{"formula": "BaIr2Si2", "sg": "I4/mmm", "case": "193Ir nuclear gamma resonance (NGR) spectrum", "xc": "DFT (r2SCAN)", "δ_IS (Ir, rel. to Ir metal) [mm/s]": -0.09}
{"formula": "VIrSi", "sg": "Pnma", "case": "193Ir Mössbauer spectrum", "xc": "DFT (r2SCAN)", "δ_IS (Ir, rel. to Ir metal) [mm/s]": 0.53}
{"formula": "ScIr4B4", "sg": "P42/nmc", "case": "193Ir Mössbauer spectrum", "xc": "DFT (r2SCAN)", "δ_IS (Ir, rel. to Ir metal) [mm/s]": -0.23}
{"formula": "AgCrIrO6", "sg": "P-31c", "case": "193Ir Mössbauer spectrum", "xc": "DFT (r2SCAN)", "δ_IS (Ir, rel. to Ir metal) [mm/s]": 0.64}
{"formula": "Fe4IrV", "sg": "C2/m", "case": "193Ir nuclear gamma resonance (NGR) spectrum", "xc": "DFT (r2SCAN)", "δ_IS (Ir, rel. to Ir metal) [mm/s]": 0.64}
{"formula": "Ir3O12Sr5", "sg": "P-62m", "case": "193Ir nuclear gamma resonance (NGR) spectrum", "xc": "DFT (r2SCAN)", "δ_IS (Ir, rel. to Ir metal) [mm/s]": -0.19}
{"formula": "Bi12Ir4Sr", "sg": "Im-3", "case": "193Ir nuclear gamma resonance (NGR) spectrum", "xc": "r²SCAN+rVV10", "δ_IS (Ir, rel. to Ir metal) [mm/s]": -0.67}
{"formula": "Ca2IrNZn", "sg": "P4/mmm", "case": "193Ir nuclear gamma resonance (NGR) spectrum", "xc": "DFT (r2SCAN)", "δ_IS (Ir, rel. to Ir metal) [mm/s]": 1.26}
{"formula": "Ta2NbIr", "sg": "Ama2", "case": "193Ir Mössbauer spectrum", "xc": "DFT (r2SCAN)", "δ_IS (Ir, rel. to Ir metal) [mm/s]": 1.47}
{"formula": "Cr3IrN", "sg": "Pm-3m", "case": "193Ir Mössbauer spectrum", "xc": "DFT (r2SCAN)", "δ_IS (Ir, rel. to Ir metal) [mm/s]": 0.90}
{"formula": "Al3Hf3Ir2Rh", "sg": "P-62m", "case": "193Ir nuclear gamma resonance (NGR) spectrum", "xc": "DFT (r2SCAN)", "δ_IS (Ir, rel. to Ir metal) [mm/s]": 1.82}
{"formula": "Fe4IrMnSi2", "sg": "P-4m2", "case": "193Ir nuclear gamma resonance (NGR) spectrum", "xc": "DFT (r2SCAN)", "δ_IS (Ir, rel. to Ir metal) [mm/s]": 0.20}
{"formula": "BIr", "sg": "P-6m2", "case": "193Ir nuclear gamma resonance (NGR) spectrum", "xc": "DFT (r2SCAN)", "δ_IS (Ir, rel. to Ir metal) [mm/s]": -0.12}
{"formula": "GaIrTi2", "sg": "Cmmm", "case": "193Ir nuclear gamma resonance (NGR) spectrum", "xc": "DFT (r2SCAN)", "δ_IS (Ir, rel. to Ir metal) [mm/s]": 1.25}
{"formula": "Ir2Mg3RhY3", "sg": "P-62m", "case": "193Ir nuclear gamma resonance (NGR) spectrum", "xc": "DFT (r2SCAN)", "δ_IS (Ir, rel. to Ir metal) [mm/s]": 2.24}
{"formula": "CoIr2Ni8", "sg": "C2/m", "case": "193Ir nuclear gamma resonance (NGR) spectrum", "xc": "DFT (r2SCAN)", "δ_IS (Ir, rel. to Ir metal) [mm/s]": 0.77}
{"formula": "IrNbSn", "sg": "F-43m", "case": "193Ir nuclear gamma resonance (NGR) spectrum", "xc": "DFT (r2SCAN)", "δ_IS (Ir, rel. to Ir metal) [mm/s]": 1.04, "QS(Ir) [mm/s]": 0.00}
{"formula": "In2Ir2RhSnY3", "sg": "Amm2", "case": "193Ir nuclear gamma resonance (NGR) spectrum", "xc": "DFT (r2SCAN)", "δ_IS (Ir, rel. to Ir metal) [mm/s]": 1.22}
{"formula": "TaIrZn", "sg": "Cmcm", "case": "193Ir Mössbauer spectrum", "xc": "DFT (r2SCAN)", "δ_IS (Ir, rel. to Ir metal) [mm/s]": 1.63}
{"formula": "IrLaNiY", "sg": "Amm2", "case": "193Ir nuclear gamma resonance (NGR) spectrum", "xc": "DFT (r2SCAN)", "δ_IS (Ir, rel. to Ir metal) [mm/s]": 2.36}
{"formula": "IrSi2Ta2", "sg": "C2/m", "case": "193Ir nuclear gamma resonance (NGR) spectrum", "xc": "DFT (r2SCAN)", "δ_IS (Ir, rel. to Ir metal) [mm/s]": 0.18}
{"formula": "IrNi3", "sg": "P63/mmc", "case": "193Ir nuclear gamma resonance (NGR) spectrum", "xc": "DFT (r2SCAN)", "δ_IS (Ir, rel. to Ir metal) [mm/s]": 0.60}
{"formula": "IrPt2S6", "sg": "C2/m", "case": "193Ir nuclear gamma resonance (NGR) spectrum", "xc": "r²SCAN+rVV10", "δ_IS (Ir, rel. to Ir metal) [mm/s]": -0.18}
{"formula": "IrLa3Mg3", "sg": "Fd-3m", "case": "193Ir nuclear gamma resonance (NGR) spectrum", "xc": "DFT (r2SCAN)", "δ_IS (Ir, rel. to Ir metal) [mm/s]": 3.81}
{"formula": "CeH6IrNa", "sg": "F-43m", "case": "193Ir nuclear gamma resonance (NGR) spectrum", "xc": "DFT (r2SCAN)", "δ_IS (Ir, rel. to Ir metal) [mm/s]": 0.25}
{"formula": "Au3IrZn6", "sg": "P21/m", "case": "193Ir nuclear gamma resonance (NGR) spectrum", "xc": "DFT (r2SCAN)", "δ_IS (Ir, rel. to Ir metal) [mm/s]": -0.74}
{"formula": "CsNiIrBr6", "sg": "P312", "case": "193Ir Mössbauer spectrum", "xc": "r²SCAN+rVV10", "δ_IS (Ir, rel. to Ir metal) [mm/s]": -1.91}
{"formula": "Al3IrSr2", "sg": "P63/mmc", "case": "193Ir nuclear gamma resonance (NGR) spectrum", "xc": "DFT (r2SCAN)", "δ_IS (Ir, rel. to Ir metal) [mm/s]": 0.31}
{"formula": "Ga3Ir2RhTi3", "sg": "P-62m", "case": "193Ir nuclear gamma resonance (NGR) spectrum", "xc": "DFT (r2SCAN)", "δ_IS (Ir, rel. to Ir metal) [mm/s]": 1.10}
{"formula": "CaIrSi", "sg": "P4/nmm", "case": "193Ir nuclear gamma resonance (NGR) spectrum", "xc": "DFT (r2SCAN)", "δ_IS (Ir, rel. to Ir metal) [mm/s]": 0.02}
{"formula": "Ge2IrPt", "sg": "Pmc21", "case": "193Ir nuclear gamma resonance (NGR) spectrum", "xc": "DFT (r2SCAN)", "δ_IS (Ir, rel. to Ir metal) [mm/s]": -0.77}
{"formula": "Ir4LaSr", "sg": "F-43m", "case": "193Ir nuclear gamma resonance (NGR) spectrum", "xc": "DFT (r2SCAN)", "δ_IS (Ir, rel. to Ir metal) [mm/s]": 1.15}